Formula & Symmetry & Case & Method & Result \\
\hline
Sc4Ni3C5 & C2/m & - & DFT-r2SCAN & density of states at the Fermi level 0.37 per eV per atom \\
Ba7Sc6Al2O19 & P63/mmc & - & DFT-r2SCAN & m_h* (ab plane) 1.4 mₑ \\
Ca2BN2F & Pnma & - & DFT-r2SCAN & VB1–VB2 splitting 0.17 eV \\
BaMg2In2 & I4/mmm & - & DFT-r2SCAN & density of states at the Fermi level 0.44 per eV per atom \\
PdPb2 & I4/mcm & - & DFT-r2SCAN & Pd 4d partial density of states at the Fermi level per eV per Pd atom 0.30; Pb 6s partial density of states at the Fermi level per eV per Pb atom 0.099; Pb 6p partial density of states at the Fermi level per eV per Pb atom 0.45 \\
Y3Pt2Ge3 & Cmcm & - & DFT-r2SCAN & density of states at the Fermi level 0.24 per eV per atom \\
NiAlSi & R-3m & - & DFT-r2SCAN & 450 nm reflectance 48 %; 550 nm reflectance 36 %; 633 nm reflectance 37 %; 650 nm reflectance 41 % \\
LiCa3SbO6 & R-3c & - & DFT-r2SCAN & mean atomic volume 12.5 Å³/atom \\
Co2IrPd & P4/mmm & - & DFT-r2SCAN & L* 86; colour parameter a* -2; CIELAB b* 3; chroma C* 4 \\
K4SnGeSe6 & P1 & - & r²SCAN+rVV10 & shortest Ge–Se distance 2.30 angstrom; shortest Sn–Se distance 2.47 angstrom; shortest K–Se distance 3.25 angstrom \\
C5H7Cl4N2Sb & P21/c & Mössbauer hyperfine parameters of 121Sb & r²SCAN+rVV10 & isomeric shift of Sb referred to InSb -7.49 mm/s; quadrupole coupling eQV_zz at the Sb site 8.78 mm/s; V_zz(Sb) -20.0 ×10²¹ V/m²; Sb quadrupolar asymmetry parameter η_Q 0.27 \\
Th4SiPTe2 & P2/m & - & r²SCAN+rVV10 & mean Bader effective charge Q_B of Th 1.68 e; mean Bader effective charge Q_B of Si -2.03 e; mean Bader effective charge Q_B of P -2.05 e; mean Bader effective charge Q_B of Te -1.32 e \\